Computed values

With r2SCAN, we obtain for La2RhPt7P (space group Amm2) a formation energy from the elements of -0.98 eV/atom.
With r2SCAN, we obtain for Hf3Co4Zn (space group R-3m) a formation energy from the elements of -0.33 eV/atom.
Calculations on monoclinic Ca4AgIn (space group P21/m) with r2SCAN yield a formation energy from the elements of -0.30 eV/atom.
With r2SCAN, we obtain for MgPd3Au2 (space group P-62m) a formation energy from the elements of -0.36 eV/atom.